r²SCAN predicts that MgSi₂B₁₂ (Pnma, #62) has an enthalpy of formation of -0.13 eV atom⁻¹.